With HSE06 hybrid DFT, we obtain for NaAgIrF6 in P-31c, #163 a theoretical electronic band gap of 1.72 eV.
With HSE06 hybrid DFT, we obtain for CaHgF6 in R-3 a theoretical electronic band gap of 2.44 eV.
Calculations on Al2VO5 in Cmcm, #63 with HSE06 hybrid DFT yield a theoretical electronic band gap of 2.24 eV.
Calculations on ErTmO2(CN2) in P3m1, #156 with HSE06 hybrid DFT (remark: 4f levels left out) yield a theoretical electronic band gap of 5.25 eV.
With HSE06 hybrid DFT, we obtain for C9H10AsNO4 in P-1, #2 a theoretical electronic band gap of 3.97 eV.
With HSE06 hybrid DFT, we obtain for C28H32NiP2S2 in P-1, #2 a theoretical electronic band gap of 3.29 eV.
Calculations on Ba2PbWO6 in C2/m with HSE06 hybrid DFT yield a theoretical electronic band gap of 2.94 eV.
Calculations on CsMo(SO4)2 in P-3, #147 with HSE06 hybrid DFT yield a theoretical electronic band gap of 3.95 eV.
Calculations on C15H15NO5 in P-1, #2 with HSE06 hybrid DFT yield a theoretical electronic band gap of 3.42 eV.
Calculations on La8P3OSe4 in R-3m, #166 with r²SCAN+rVV10 yield a theoretical electronic band gap of 0.00 eV.
Calculations on silver yttrium molybdate (YAgMo2O8) in C2/m, #12 with HSE06 hybrid DFT yield a theoretical electronic band gap of 3.68 eV.
Calculations on neptunium monoselenide (NpSe) in Fm-3m, #225 with HSE06 hybrid DFT yield a theoretical electronic band gap of 0.00 eV.
Calculations on NiAu2InO6 in C2/c, #15 with HSE06 hybrid DFT yield a theoretical electronic band gap of 2.24 eV.
With r2SCAN meta-GGA, we obtain for Ba2Ga3Ge5 in P-4m2, #115 a theoretical electronic band gap of 0.00 eV.
With HSE06 hybrid DFT, we obtain for CsRb3In2Br6 in C2/m, #12 a theoretical electronic band gap of 3.82 eV.
Calculations on nickel sulfarsenide (NiAsS) in Pmn2_1, #31 with HSE06 hybrid DFT yield a theoretical electronic band gap of 0.00 eV.